Computed values

According to r2SCAN, Rh14FeCr in #123 has a Cr 3d PDOS per atom integrated over occupied states of 4.9, an occupied Cr 3d band center relative to the Fermi level of -2.27 eV, a Fe 3d PDOS per atom integrated over occupied states of 6.4, an occupied Fe 3d band center relative to the Fermi level of -3.68 eV, a Rh 4d PDOS per atom integrated over occupied states of 8.2 and an occupied Rh 4d band center relative to the Fermi level of -3.06 eV.
At the r2SCAN level, Al3Y6S14 in #143 shows an Y 4d PDOS per atom integrated over occupied states of 1.7, an Al 3p PDOS per atom integrated over occupied states of 1.6, a S 3p PDOS per atom integrated over occupied states of 4.7 and an occupied S 3p band center relative to the Fermi level of -2.11 eV.
At the r2SCAN level, Fe6TiGe in #123 shows a Ge 4p PDOS per atom integrated over occupied states of 3.4 and an occupied Ge 4p band center relative to the Fermi level of -4.49 eV.
At the r2SCAN+rVV10 level, C15H14N2O2S in P-1 shows a N 2p PDOS per atom integrated over occupied states of 3.5, a barycentre of the filled part of the N 2p band referenced to the valence band edge Ev of -6.38 eV, a S 3p PDOS per atom integrated over occupied states of 4.4 and a barycentre of the filled part of the S 3p band referenced to the valence band edge Ev of -1.64 eV.
According to r2SCAN+U, TiMn3P6Te2O24 in #146 has a Mn 3d PDOS per atom integrated over occupied states of 5.1, a barycentre of the filled part of the Mn 3d band referenced to the valence band edge Ev of -1.85 eV, a Ti 3d PDOS per atom integrated over occupied states of 1.9, a barycentre of the filled part of the Ti 3d band referenced to the valence band edge Ev of -5.12 eV, a P 3p PDOS per atom integrated over occupied states of 1.0 and a barycentre of the filled part of the P 3p band referenced to the valence band edge Ev of -5.99 eV.
According to r2SCAN, CuAg8Ga2 in C2/m has a Ga 4p PDOS per atom integrated over occupied states of 2.5 and an occupied Ga 4p band center relative to the Fermi level of -3.54 eV.
According to r2SCAN+U+rVV10, MnPb2NaCl8 in #10 has a Pb 6s PDOS per atom integrated over occupied states of 1.9, an occupied Pb 6s band center relative to the Fermi level of -6.19 eV, a Pb 6p PDOS per atom integrated over occupied states of 1.3, a Mn 3d PDOS per atom integrated over occupied states of 5.1, an occupied Mn 3d band center relative to the Fermi level of -3.48 eV and a Cl 3p PDOS per atom integrated over occupied states of 5.5.
According to r2SCAN+U+rVV10, MoTl2RbBr8 in #10 has a Rb 4p PDOS per atom integrated over occupied states of 6.0, a barycentre of the filled part of the Rb 4p band referenced to the valence band edge Ev of -10.13 eV, a Tl 6s PDOS per atom integrated over occupied states of 1.6, a barycentre of the filled part of the Tl 6s band referenced to the valence band edge Ev of -4.69 eV, a Tl 6p PDOS per atom integrated over occupied states of 1.1 and a Mo 4d PDOS per atom integrated over occupied states of 4.6.
According to r2SCAN+U, Nb2UK3O9 in #164 has a K 3p PDOS per atom integrated over occupied states of 5.9, a barycentre of the filled part of the K 3p band referenced to the valence band edge Ev of -12.25 eV, a U 6d PDOS per atom integrated over occupied states of 1.6, a barycentre of the filled part of the U 6d band referenced to the valence band edge Ev of -3.72 eV, a U 5f PDOS per atom integrated over occupied states of 2.5 and a barycentre of the filled part of the U 5f band referenced to the valence band edge Ev of -1.55 eV.
At the r2SCAN+rVV10 level, Na2YNpTe4 in P2/m shows a Te 5p PDOS per atom integrated over occupied states of 4.8 and a barycentre of the filled part of the Te 5p band referenced to the valence band edge Ev of -2.24 eV.
At the r2SCAN+rVV10 level, Na3UGe2Se6 in C2/m shows a U 6d PDOS per atom integrated over occupied states of 2.7, a U 5f PDOS per atom integrated over occupied states of 2.8, a barycentre of the filled part of the U 5f band referenced to the valence band edge Ev of -0.97 eV, a Ge 4s PDOS per atom integrated over occupied states of 1.9, a barycentre of the filled part of the Ge 4s band referenced to the valence band edge Ev of -6.25 eV and a Ge 4p PDOS per atom integrated over occupied states of 1.8.
At the r2SCAN level, CdMgGe2O6 in #15 shows an O 2p PDOS per atom integrated over occupied states of 5.1 and a barycentre of the filled part of the O 2p band referenced to the valence band edge Ev of -2.68 eV.